At the DD-PBE0 on HSE06 geometries level, a C-for-O substitution complexed with a missing O atom in ferroelectric orthorhombic HfO2 (charge +3, spin 1/2, on the O site with 3 Hf at a mean 2.10 Å and the O site with 4 Hf at a mean 2.18 Å, about C1 symmetry, nucleus: Hf with 7 O at 2.03 to 2.26 Å, 4.72 Å from the atom with the most spin) (remark: the electron may be partly the host's own; the isotropic part lacks core polarization) shows an isotropic hyperfine coupling constant of ¹⁷⁷Hf of 13.9 MHz and a ¹⁷⁷Hf anisotropic hyperfine parameter b (A∥ = a + 2b) of 0.78 MHz.